First-principles data

Within LDA, orthorhombic MgAl2(010) surface in Cmmm (18.9 Å film) is found to have a D(E) averaged from about 0.2 eV below to about 0.2 eV above EF of 0.408 states/eV per atom.
Within PBE+D3(BJ), a 2D sheet of monoclinic In2Al2Se3Te3 in Pm (2 layers) is found to have a D(E) averaged from about 0.2 eV below to about 0.2 eV above EF of 0.091 states/eV per atom.